AlSb in F-43m, Be on Al's site at the Al core of the 30° Shockley partial, Burgers vector 1/6⟨112⟩, line along ⟨110⟩, glide plane (111), core structure: glide set, with its core atoms paired along the line, one defect per 17.5 Å of line / r2SCAN meta-GGA / nearest-neighbor distance of Be at the dislocation core, charge state -1 2.45 Å / net atomic charge of Be at the dislocation core from Löwdin population analysis, charge state -1 1.31 e / distance of the lowest-energy site from the dislocation core centre, charge state -1 4.1 Å / excess Voronoi volume of its most stable site in the clean dislocation core, for charge state -1 -1.5 %
InP in F-43m, interstitial Be at the P core of the 30° Shockley partial, Burgers vector 1/6⟨112⟩, line along ⟨110⟩, glide plane (111), core structure: glide set, with its core atoms paired along the line, one defect per 16.7 Å of line / r2SCAN meta-GGA / nearest-neighbor distance of Be at the dislocation core, charge state 0 2.00 Å / net atomic charge of Be at the dislocation core from Löwdin population analysis, charge state 0 1.36 e / distance of the lowest-energy site from the dislocation core centre, charge state 0 0.6 Å / excess Voronoi volume of its most stable site in the clean dislocation core, for charge state 0 -0.6 %
GaN in P63mc, Be substituting for Ga at an a-type threading edge dislocation (TED), Burgers vector 1/3⟨11-20⟩, line along [0001], glide plane (1-100), core structure: 5/7 ring, one defect per 10.4 Å of line / r2SCAN meta-GGA / nearest-neighbor distance of Be at the dislocation core, charge state +1 1.64 Å / net atomic charge of Be at the dislocation core from Löwdin population analysis, charge state +1 1.55 e / distance of the lowest-energy site from the dislocation core centre, charge state +1 1.4 Å / excess Voronoi volume of its most stable site in the clean dislocation core, for charge state +1 12.8 %
Si in Fd-3m, substitutional Be on the Si site at the 90° Shockley partial dislocation, Burgers vector 1/6⟨112⟩, line along ⟨110⟩, glide plane (111), core structure: glide set, with the single-period reconstruction, one defect per 15.4 Å of line / r2SCAN meta-GGA / nearest-neighbor distance of Be at the dislocation core, charge state 0 2.18 Å / net atomic charge of Be at the dislocation core from Löwdin population analysis, charge state 0 1.32 e / distance of the lowest-energy site from the dislocation core centre, charge state 0 1.6 Å / excess Voronoi volume of its most stable site in the clean dislocation core, for charge state 0 -1.2 %